According to PBEsol, Si: the Si(001) surface with 1 C and 2 H added, and 2 Si removed, structure 9a76ef has an energy relative to the initial configuration of -0.53 eV.